At the PBEsol level, OSbSe [I4/mmm] shows an enthalpy of formation of -0.70 eV/atom.

At the r2SCAN level, Pb2S2SeZn [C2/c] shows an enthalpy of formation of -0.63 eV/atom.

At the r2SCAN level, ordered Cd0.2Hg0.8S0.2Se0.8 [I-4m2] shows an enthalpy of formation of -0.35 eV/atom.

At the HSE06 level, MgSe3Zn2 [P3m1] (remark: doubtful: it includes the strain energy of another functional's geometry) shows an enthalpy of formation of -1.04 eV/atom.

According to r²SCAN+D3(BJ), AsCdHgI3Zn [Pm] (remark: doubtful: it includes the strain energy of another functional's geometry) has an enthalpy of formation of -0.58 eV/atom.

At the PBEsol+D3(BJ) level, ordered Cs0.5RbNa1.5As [R-3m] shows an enthalpy of formation of -0.41 eV/atom.

According to LDA, Mo2V [C2/m] (remark: doubtful: it includes the strain energy of another functional's geometry) has an enthalpy of formation of -0.10 eV/atom.

At the HSE06 level, GaInMgTe4 [I-4] shows an enthalpy of formation of -0.61 eV/atom.

At the PET-MAD-S 1.6 (machine-learned potential) level, AlAsGa2In4Sb6 [Cm] shows an enthalpy of formation of -0.25 eV/atom.

According to HSE06, ordered PbSnSe1.5Te0.5 [Cm] has an enthalpy of formation of -0.46 eV/atom.

According to PET-OMAD-S (machine-learned potential), ZnCd4Se5 [I-4] has an enthalpy of formation of -0.58 eV/atom.

According to PBEsol, Al3GdSn [I4mm] has an enthalpy of formation of -0.22 eV/atom.

At the PBEsol level, Sr2RuH6 [Fm-3m] shows an enthalpy of formation of -0.65 eV/atom.

According to HSE06, PbSbSc2 [R-3m] has an enthalpy of formation of -0.74 eV/atom.

According to HSE06, AgAlZr [I4mm] has an enthalpy of formation of -0.29 eV/atom.

At the LDA level, B2 RuV shows an enthalpy of formation of -0.19 eV/atom.

At the rMS-RPBEl level, V2CuSi [P4/mmm] shows an enthalpy of formation of -0.29 eV/atom.

According to r²SCAN+D3(BJ), GaPSiTe [P3m1] has an enthalpy of formation of -0.14 eV/atom.

According to HSE06+D3(BJ), BrOSc [C2/m] has an enthalpy of formation of -3.10 eV/atom.

At the vdW-DF2 level, ordered Ga2.5Al0.5NSb2 [P3m1] (remark: doubtful: it includes the strain energy of another functional's geometry) shows an enthalpy of formation of 0.15 eV/atom.

At the HSE06 level, Au2InAl3 [P-4m2] shows an enthalpy of formation of -0.36 eV/atom.

According to MS2, Al2LaZn3 [P6/mmm] (remark: doubtful: it includes the strain energy of another functional's geometry) has an enthalpy of formation of -0.28 eV/atom.

According to MACE-MPA-0 (machine-learned potential), ordered Ba2Sn0.5Si0.5Se4 [Pm] has an enthalpy of formation of -1.41 eV/atom.

At the PBEsol level, AuCl5Fr2 [P4/mmm] shows an enthalpy of formation of -1.20 eV/atom.